LDA predicts that SnO in #186 (remark: doubtful) has an energy relative to the Cmc21 structure of 309.8 meV/atom.